When orthorhombic Mg₅Ca₇Ba (space group #44) is calculated with r²SCAN, the calculated electronic band gap is 0.0 eV. When hexagonal Co₁₂Ca₂P₇ (space group #174) is calculated with r²SCAN, the Drude plasma frequency is 1.38 eV, the square root of the mean-square Fermi velocity is 1.99 ×10⁵ m/s, the product of electrical resistivity ρ and carrier mean free path λ is 55.9 ×10⁻¹⁶ Ω m², the ħω_p,min is 0.88 eV, the highest plasma frequency ω_p in any direction is 2.04 eV and the resistivity × MFP along the best axis is 27.6 ×10⁻¹⁶ Ω m².